bare aluminum (111) substrate, band of the Al-Cl stretch of Cl bonded to Al and Mo (mixed with the motion of the slab's own bonds; 3 modes per cell) at the reacting site after the step MoOCl4 → MoOCl3* + Cl*, in-plane cell area of 1.1 nm² / DFT (PBEsol) (remark: the product may have lower forms) / mean length of the stretching bonds 2.326 Å
non-crystalline In-Zn oxide of metal composition In:Zn = 1:2, Zn atom (bonded to 4 O at 1.94 to 2.04 Å), quenched structure 1, no defects / DFT (r2SCAN) (remark: such values missed their lab check; a learned potential made the glass) / quadrupole coupling C_Q of ⁶⁷Zn 28.9 MHz / field-gradient asymmetry η 0.54
Ti(NH3)Cl2* → TiCl2* + NH3* on N/Ti-terminated TiN(100) / optB88-vdW//rev-vdW-DF2 (remark: the same calculation in rev-vdW-DF2 missed its lab check) / activation barrier from the adsorbed reactant 0.30 eV
non-crystalline Ga-Zn oxide of metal composition Ga:Zn = 1:5, O atom (bonded to 4 Zn; 2.86 Å from the defect) at an O vacancy holding one H (charge +1; as H on metal; the missing O was bonded to 4 Zn; nearest metals Zn at 1.7 Å, Zn at 2.1 Å, Zn at 2.7 Å, Zn at 2.7 Å and Ga at 3.2 Å) / DFT (r2SCAN) (remark: such values missed their lab check; a learned potential made the glass) / quadrupole coupling C_Q of ¹⁷O -2.45 MHz / field-gradient asymmetry η 0.67
near-interfacial Si DB (back bonds to 2 O and 1 Si) in the SiO2/Si0.75Ge0.25(110) structure with Si0.75Ge0.25 constrained in-plane to the Si lattice, 1.4 Å into the amorphous SiO2 from interface 1, total charge -1, reaction: Si-H + H in a bond of the channel → bare Si + H2 / hybrid DFT (HSE06) (remark: one path at one site in one model; the bonds that change differ from those named; the products have a lower arrangement; this method missed its lab check) / reverse barrier 0.67 eV / reaction energy (final less initial state) 1.49 eV
amorphous InGaZnO_x (In/Ga/Zn molar ratio 3/1/1), In atom (bonded to 6 O; 3.62 Å from the defect) at an O vacancy holding two H (charge +2; as one H on metal and a hydroxyl; the missing O was bonded to 3 In and 1 Ga; nearest metals Ga at 1.7 Å, In at 2.3 Å, In at 2.6 Å, In at 2.9 Å and In at 3.3 Å) / DFT (r2SCAN) (remark: not checked against measurements; a learned potential made the glass; without the cell's charged background, about 0.2 eV higher per unit of positive charge; with the core hole its sign may differ) / initial-state In 1s binding-energy shift (relative to its element's mean in the defect-free film) -0.10 eV / initial-state In 1s binding-energy shift (relative to the same atom without the defect) -0.07 eV
the aqueous cleavage of the Si-N bond of SiH(NH2)2-NHSiH3 (a cluster model of hydrogen-rich nitride or polysilazane) by OH⁻, 3 further explicit waters, etchant at 1 mol/L, an alternative to the lowest path found, associative path / DLPNO-CCSD(T)/CBS//B3LYP-D4 plus ωB97M-V/SMD solvation (remark: this method missed its lab check; ωB97M-V's Si-N barriers are far below those from measured etch rates) / Gibbs energy barrier at 25 °C (largest rise from the reactants or any minimum reached first) 59.5 kJ/mol
wurtzite GaN with Er on 33.3% of the cation sites, stress-free, one quasi-random Ga32Er16N48 cell, lowest unconstrained path found for polarization reversal in 48 formula units / DFT (LDA) (remark: not checked against measurements) / switching barrier 66.9 meV per formula unit
one Cu atom on defect-free freestanding single-layer 1H-WS2 / rev-vdW-DF2 on r²SCAN+rVV10 geometries (remark: the same calculation in r2SCAN+rVV10 missed its lab check) / binding energy (at its deepest site, against the free atom, positive if bound) 1.11 eV / energy relative to the free atom (at the transition state for passing through) 3.55 eV
Mo3Se4 in R-3, r2SCAN structure / DFT (PBEsol) / product ρλ of resistivity and mean free path (constant mean free path, along a) 55.9 ×10⁻¹⁶ Ω m² / product ρλ of resistivity and mean free path (constant mean free path, along c) 82.3 ×10⁻¹⁶ Ω m² / product ρλ of resistivity and mean free path (constant mean free path, from the conductivity's mean over directions) 62.6 ×10⁻¹⁶ Ω m²
hydrogenated a-SiCN containing 21 atom % H (Si46N32C26H28 supercell), one Ar atom, at the limiting constriction of one cell, ringed by 9 Si, 4 C and 5 N atoms, centre 1.34 Å from the nearest atom of the unperturbed matrix, nearest contact Ar–H at 2.05 Å / rev-vdW-DF2 on r²SCAN+rVV10 geometries (remark: not checked against measurements; the glass is a bond-switching model) / barrier to permeation (highest point of the easiest path through the glass, relative to the free gas) 2.79 eV / barrier to diffusion (highest point of the easiest path through the glass, relative to the lowest site) 2.60 eV
monoclinic HfO2 in P21/c, substitutional P on the O site (PO), at the O site with 4 Hf neighbors (average distance 2.20 Å), spin moment 0 μB in the +3 charge state and 1 μB in the +2 charge state, with the +2 charge state in a metastable structure / HISS (remark: it has rearranged away from the named sites; one charge is never the lowest (negative U); from an extrapolated curve; such barriers missed their lab check, and real ones can be far lower) / classical capture barrier from the configuration-coordinate curves (electron capture at charge +3) 0.03 eV